At the r²SCAN+U level, RbCr₂HfO₈ [C2/m, No. 12] shows a Cr 3d projected DOS at the Fermi level (states/eV per Cr atom) of 0.74, a Hf 5d projected DOS at the Fermi level (states/eV per Hf atom) of 0.16 and an O 2p projected DOS at the Fermi level (states/eV per O atom) of 0.14.

At the DFT-r2SCAN level, LiAsO₃ [C2/c, No. 15] shows a ΔE_hull of 27 meV atom⁻¹, an atomization energy per atom of 4.28 eV per atom and a crystal density of 3.72 g/cm3. Measurements on it find a density of 3.66 g/cm³ (single crystal, pycnometry).